monoclinic ordered Hg0.5Cd0.5O in C2/m | r2SCAN+rVV10 | max. AOFM for longitudinal acoustic waves 17.65 10⁻¹⁵ s³/kg | maximum Brillouin figure of merit n⁷p²/(ρv) 406.2 10⁻⁹ m² s/kg | orientation-averaged dn/dp 24.69 10⁻³ per GPa | maximum stress-optic coefficient 36.4 per TPa